At the r²SCAN level, TiV<sub>2</sub>Ru [Immm] shows a Ti 3d orbital occupancy per atom of 2.9, a barycentre of the filled part of the Ti 3d band referenced to the Fermi energy of -2.12 eV, a V 3d orbital occupancy per atom of 3.9, a barycentre of the filled part of the V 3d band referenced to the Fermi energy of -1.54 eV, a Ru 4d orbital occupancy per atom of 7.4 and a barycentre of the filled part of the Ru 4d band referenced to the Fermi energy of -3.10 eV.

According to r²SCAN, Pd<sub>9</sub>Ag<sub>2</sub>Sb [P4/mmm] has a Pd 4d orbital occupancy per atom of 9.4, a barycentre of the filled part of the Pd 4d band referenced to the Fermi energy of -2.45 eV, an Ag 4d orbital occupancy per atom of 9.8, a barycentre of the filled part of the Ag 4d band referenced to the Fermi energy of -4.28 eV, a Sb 5s orbital occupancy per atom of 1.6 and a barycentre of the filled part of the Sb 5s band referenced to the Fermi energy of -10.00 eV.

According to r²SCAN, LaAlO3 [Imma] has a La 5d orbital occupancy per atom of 1.1, a lanthanum 5d band centre (filled states only, valence band top at zero) of -2.57 eV, a La 4f orbital occupancy per atom of 0.2, a lanthanum 4f band centre (filled states only, valence band top at zero) of -1.61 eV, an Al 3p orbital occupancy per atom of 0.6 and an aluminum 3p band centre (filled states only, valence band top at zero) of -3.89 eV.

At the r²SCAN level, Y<sub>5</sub>Zn<sub>4</sub>In [P4/mmm] shows an In 5p orbital occupancy per atom of 2.4 and a barycentre of the filled part of the In 5p band referenced to the Fermi energy of -2.03 eV.

According to r²SCAN, Ce<sub>2</sub>RhIn<sub>8</sub> [P4/mmm] has an In 5s orbital occupancy per atom of 1.1, a barycentre of the filled part of the In 5s band referenced to the Fermi energy of -5.46 eV, an In 5p orbital occupancy per atom of 1.8 and a barycentre of the filled part of the In 5p band referenced to the Fermi energy of -2.86 eV.

According to r2SCAN+U, Sr<sub>2</sub>YGaCr<sub>2</sub>O<sub>7</sub> [Ima2] has a Cr 3d orbital occupancy per atom of 4.4, a chromium 3d band centre (filled states only, valence band top at zero) of -1.78 eV, an O 2p orbital occupancy per atom of 5.1 and an oxygen 2p band centre (filled states only, valence band top at zero) of -3.81 eV.

According to r²SCAN, Zr5AlPb2 [I4/mcm] has a Pb 6p orbital occupancy per atom of 3.0 and a barycentre of the filled part of the Pb 6p band referenced to the Fermi energy of -2.52 eV.

At the r²SCAN level, Mg5Pd4Al4 [I4/m] shows a Pd 4d orbital occupancy per atom of 9.5, a barycentre of the filled part of the Pd 4d band referenced to the Fermi energy of -3.90 eV, an Al 3p orbital occupancy per atom of 2.5 and a barycentre of the filled part of the Al 3p band referenced to the Fermi energy of -3.82 eV.

According to r2SCAN+rVV10, CsKGa<sub>2</sub>Br<sub>8</sub> [R-3] has a Ga 4p orbital occupancy per atom of 1.6, a Br 4p orbital occupancy per atom of 5.4 and a bromine 4p band centre (filled states only, valence band top at zero) of -1.08 eV.

At the r²SCAN level, WRu<sub>5</sub>Ga<sub>4</sub> [P4/mmm] shows a W 5d orbital occupancy per atom of 4.6, a barycentre of the filled part of the W 5d band referenced to the Fermi energy of -3.78 eV, a Ru 4d orbital occupancy per atom of 7.4, a barycentre of the filled part of the Ru 4d band referenced to the Fermi energy of -2.49 eV, a Ga 4s orbital occupancy per atom of 0.9 and a barycentre of the filled part of the Ga 4s band referenced to the Fermi energy of -7.60 eV.

At the r2SCAN+U level, Er<sub>2</sub>Cu<sub>2</sub>O<sub>5</sub> [Pna2<sub>1</sub>] shows an Er 5d orbital occupancy per atom of 1.2, an erbium 5d band centre (filled states only, valence band top at zero) of -3.22 eV, a Cu 3d orbital occupancy per atom of 9.2, a copper 3d band centre (filled states only, valence band top at zero) of -3.47 eV, an O 2p orbital occupancy per atom of 5.0 and an oxygen 2p band centre (filled states only, valence band top at zero) of -2.58 eV.

At the r²SCAN level, Ca<sub>2</sub>HfSnO<sub>6</sub> [P2<sub>1</sub>/c] shows an O 2p orbital occupancy per atom of 5.1 and an oxygen 2p band centre (filled states only, valence band top at zero) of -1.48 eV.